Calculated properties

- GaScAlN2P in Cm: PET-OMAD-S (machine-learned potential) elastic Debye temperature θD 472.1 K